Simulation summary

We ran r2SCAN+rVV10 on the band of the N-H stretch of weakly hydrogen-bonded NH bonded to two Si (one mode per cell) at the reacting site after the step N-H* + SiH2I2 → N-SiH2I* + HI on (0001) surface of β-Si3N4 bearing 6.0 NH2 and 6.0 NH per square nanometer (cell area 1.5 nm²) (remark: not checked against measurements; the product may have lower forms) and found that its IR intensity per cell with the field normal to the surface is 14 km/mol. When the band of the antisymmetric deformation of CH3 bonded to O (3 modes per cell) at the reacting site after the step Si-H* + Si(nPr)(OMe)3 → Si-Si(nPr)(OMe)2* + MeOH on Si(100)-(2×1), with one H on each dimer atom (1.2 nm² cell) is calculated with r2SCAN+rVV10 (remark: not checked against measurements; this method's intensities are noisy on Si and Ge, and weak ones by twofold or more; the product may have lower forms), the IR intensity per cell with the field normal to the surface is 4.5 km/mol.